First-principles data

formula  case  functional  remark  result
*SiFI → *SiF + *I on C54-TiSi2(111) (Si-terminated)  -  rev-vdW-DF2  not checked against measurements  reaction energy for separately adsorbed reactants and products -0.06 eV
amorphous form of Ga2O3  O atom (of those within 4 Å) whose 1s level changes most at an O vacancy (charge 0)  r2SCAN ΔSCF  not checked against measurements; a learned potential made the glass; some sites include a lasting rearrangement of the glass  mean shift in O 1s core-electron binding energy (ΔCEBE) across 17 sites, measured from the oxygen average in the defect-free film 0.00 eV; ΔBE(O 1s) relative to the O mean in the defect-free film (min of 17 sites) -0.90 eV; O 1s binding energy minus its mean over O atoms in the defect-free film, highest of 17 sites 0.73 eV; O 1s XPS BE shift variability between sites (1 SD, n = 17) 0.57 eV; average O 1s chemical shift for oxygen bonded to 3 Ga (12 sites, relative to the mean oxygen binding energy in the defect-free film) 0.03 eV; average O 1s chemical shift for oxygen bonded to 4 Ga (3 sites, relative to the mean oxygen binding energy in the defect-free film) 0.44 eV